First-principles data

DFT (PBEsol) gives CoFeNi$_{2}$ in No. 25 (under biaxial strain of +1.6% in the (010) plane) a density of states within about 0.4 eV of the Fermi energy of 0.860 states/eV per atom, a degree of spin polarisation around E$_{F}$ of -50.57 %, a maximum local spin moment of 2.770 μB and an avg. in-plane stress (+ = tension) of 4.286 GPa.

DFT (PBE) predicts that ilmenite-type NaNbO3 in R-3 (remark: doubtful: it includes the strain energy of another functional's geometry) has a ΔE relative to Pm$\bar{3}$m of -38.43 meV atom⁻¹.